r2SCAN+SOC run on Rb2As3 (Fmmm) (remark: The undoped crystal's own electrons and holes change the coefficient by 10 μV/K or more up to 10¹⁸ per cm³ at 600 K and up to 10¹⁹ at 900 K, and the second set's often at heavier doping and lower temperature too. Those values hang on the gap, and on giving electrons and holes the same relaxation time. r2SCAN usually makes a gap too narrow. HSE06 gives these bands a gap of 0.93 eV) finished: Seebeck coefficient α at 600 K without doping = 125 uV/K, Seebeck coefficient α at 900 K without doping = 117 uV/K
HSE06+SOC run on RhIn3 (P42/mnm) finished: intrinsic a-axis thermopower at room temperature = -8 uV/K, intrinsic a-axis thermopower at 600 K = -16 uV/K, intrinsic a-axis thermopower at 900 K = -24 uV/K, undoped c-axis Seebeck coefficient at room temperature = 6 uV/K, undoped c-axis Seebeck coefficient at 600 K = 12 uV/K, undoped c-axis Seebeck coefficient at 900 K = 11 uV/K
HSE06+SOC run on In3GaN4 (Cm) finished: Seebeck coefficient α at 600 K without doping = -723 uV/K, Seebeck coefficient α at 900 K without doping = -471 uV/K
r2SCAN+SOC run on ZnInGeAs3 (Cm) (remark: The undoped crystal's own electrons and holes change the coefficient by 10 μV/K or more up to 10¹⁹ per cm³ at 300 K, up to 10¹⁹ at 600 K and up to 10²⁰ at 900 K, and the second set's often at heavier doping and lower temperature too. Those values, of which some even have their sign reversed, hang on the gap, and on giving electrons and holes the same relaxation time. r2SCAN usually makes a gap too narrow. HSE06 gives these bands a gap of 0.25 eV) finished: intrinsic thermopower along the most conductive direction at room temperature = -9 uV/K, intrinsic thermopower along the most conductive direction at 600 K = -37 uV/K, intrinsic thermopower along the most conductive direction at 900 K = -62 uV/K, thermoelectric power of the undoped crystal along its second-best conducting axis at room temperature = -87 uV/K, thermoelectric power of the undoped crystal along its second-best conducting axis at 600 K = -66 uV/K, thermoelectric power of the undoped crystal along its second-best conducting axis at 900 K = -42 uV/K